crystal, symmetry, case, theory, remark, result
one F atom replacing one O atom in amorphous Ga-Zn oxide (Ga:Zn atomic ratio 1:1), -, at the oxygen site bound to gallium at 1.92 and 1.96 Å and to zinc at 2.00 and 2.21 Å prior to defect formation, HISS, a learned potential made the glass; not checked against measurements; one site in one model, E_CBM - E(+/-) 0.02 eV
wurtzite gallium mononitride, "P63mc, hexagonal", "lithium interstitial defect adjacent to lithium on the gallium site, ground-state configuration in each charge state", HSEsol, not checked against measurements, E(0/-) - E_VBM 0.53 eV; rate of change with pressure of E_T − E_V for the (0/-1) level -11 meV/GPa; rate of change with pressure of E_C − E_T for the (0/-1) level 48 meV/GPa